Ta4VW5 in P4/mmm by r2SCAN => unscreened intraband plasma energy 7.43 eV, minimum principal-axis bare plasma energy ħω_p,min 6.87 eV, −ε′/ε″ (633 nm) 0.14, total solar absorptance of an opaque surface 35 %, light transmittance τ_v of a 10 nm layer 24 %, energy width ΔE of the hyperbolic window 0.00 eV
Sn₂GaPt₂RhY₃ in #38 by r2SCAN => unscreened intraband plasma energy 3.80 eV, minimum principal-axis bare plasma energy ħω_p,min 2.91 eV, lowest plasmon energy ħω_pl 15.04 eV, total solar absorptance of an opaque surface 51 %, light transmittance τ_v of a 10 nm layer 23 %, energy width ΔE of the hyperbolic window 0.00 eV
WNbB in #63 by r2SCAN => unscreened intraband plasma energy 4.55 eV, minimum principal-axis bare plasma energy ħω_p,min 4.40 eV, total solar absorptance of an opaque surface 43 %, light transmittance τ_v of a 10 nm layer 19 %, average imaginary part of the interband relative permittivity (800–2500 nm) 37
Pd₃ScLa₂Ge₄ in #115 by r2SCAN => unscreened intraband plasma energy 3.47 eV, minimum principal-axis bare plasma energy ħω_p,min 1.62 eV, lowest plasmon energy ħω_pl 13.73 eV, total solar absorptance of an opaque surface 46 %, light transmittance τ_v of a 10 nm layer 30 %, energy width ΔE of the hyperbolic window 0.00 eV
Al₃Pt₄ScSr₂ in #115 by r2SCAN => unscreened intraband plasma energy 3.91 eV, minimum principal-axis bare plasma energy ħω_p,min 2.33 eV, lowest plasmon energy ħω_pl 11.79 eV, −ε′/ε″ (633 nm) 0.66, total solar absorptance of an opaque surface 39 %, light transmittance τ_v of a 10 nm layer 40 %
Sc3As2P in P-3m1 by r2SCAN => unscreened intraband plasma energy 2.67 eV, lowest plasmon energy ħω_pl 0.64 eV, extent of the optically clear region above the plasmon energy 0.00 eV, total solar absorptance of an opaque surface 58 %, light transmittance τ_v of a 10 nm layer 31 %, energy width ΔE of the hyperbolic window 0.00 eV
La₆TeSe₃S₂ in #12 by r²SCAN+rVV10 => unscreened intraband plasma energy 3.82 eV, minimum principal-axis bare plasma energy ħω_p,min 3.38 eV, lowest plasmon energy ħω_pl 11.31 eV, −ε′/ε″ (633 nm) 0.61, total solar absorptance of an opaque surface 44 %, light transmittance τ_v of a 10 nm layer 73 %
Ti₂ZrS in #62 by r2SCAN => unscreened intraband plasma energy 2.18 eV, lowest plasmon energy ħω_pl 19.80 eV, total solar absorptance of an opaque surface 43 %, light transmittance τ_v of a 10 nm layer 19 %, energy width ΔE of the hyperbolic window 0.00 eV, average imaginary part of the interband relative permittivity (800–2500 nm) 42
In₂Pd₃Sc₂ in #166 by r2SCAN => unscreened intraband plasma energy 3.31 eV, minimum principal-axis bare plasma energy ħω_p,min 2.84 eV, lowest plasmon energy ħω_pl 10.84 eV, −ε′/ε″ (633 nm) 0.16, total solar absorptance of an opaque surface 45 %, light transmittance τ_v of a 10 nm layer 28 %
Al₃RhLa₂ in #166 by r2SCAN => unscreened intraband plasma energy 3.52 eV, minimum principal-axis bare plasma energy ħω_p,min 3.32 eV, lowest plasmon energy ħω_pl 13.32 eV, −ε′/ε″ (633 nm) 0.24, total solar absorptance of an opaque surface 37 %, light transmittance τ_v of a 10 nm layer 20 %
Pd₄Y₃Ge₄ in #71 by r2SCAN => unscreened intraband plasma energy 4.04 eV, minimum principal-axis bare plasma energy ħω_p,min 3.79 eV, lowest plasmon energy ħω_pl 14.88 eV, −ε′/ε″ (633 nm) 0.25, total solar absorptance of an opaque surface 44 %, light transmittance τ_v of a 10 nm layer 46 %
MgZrZn3 in Cmcm by r2SCAN => unscreened intraband plasma energy 3.78 eV, minimum principal-axis bare plasma energy ħω_p,min 2.37 eV, lowest plasmon energy ħω_pl 14.17 eV, −ε′/ε″ (633 nm) 0.16, total solar absorptance of an opaque surface 38 %, light transmittance τ_v of a 10 nm layer 20 %
Ga₈IrY₂ in #123 by r2SCAN => unscreened intraband plasma energy 5.28 eV, minimum principal-axis bare plasma energy ħω_p,min 3.63 eV, lowest plasmon energy ħω_pl 14.67 eV, −ε′/ε″ (633 nm) 0.28, total solar absorptance of an opaque surface 35 %, light transmittance τ_v of a 10 nm layer 19 %
AgTi₂ in #139 by r2SCAN => unscreened intraband plasma energy 3.95 eV, minimum principal-axis bare plasma energy ħω_p,min 3.67 eV, lowest plasmon energy ħω_pl 11.07 eV, −ε′/ε″ (633 nm) 0.04, total solar absorptance of an opaque surface 40 %, light transmittance τ_v of a 10 nm layer 16 %
Mg3NiAl3Ge2 in P-62m by r2SCAN => unscreened intraband plasma energy 4.40 eV, minimum principal-axis bare plasma energy ħω_p,min 3.55 eV, lowest plasmon energy ħω_pl 15.90 eV, total solar absorptance of an opaque surface 41 %, light transmittance τ_v of a 10 nm layer 12 %, energy width ΔE of the hyperbolic window 0.00 eV
ZnRh₅La₂B₂ in #127 by r2SCAN => unscreened intraband plasma energy 3.66 eV, minimum principal-axis bare plasma energy ħω_p,min 3.29 eV, lowest plasmon energy ħω_pl 12.94 eV, total solar absorptance of an opaque surface 47 %, light transmittance τ_v of a 10 nm layer 28 %, energy width ΔE of the hyperbolic window 0.00 eV